Computed values

rev-vdW-DF2 run on Zr7P4 (C2/m) finished: shortest P-Zr interatomic distance = 2.582 Å, minimum Zr-Zr distance = 3.020 Å
rev-vdW-DF2 run on Zr3P (P42/n, No. 86) finished: shortest P-Zr interatomic distance = 2.679 Å, minimum Zr-Zr distance = 2.945 Å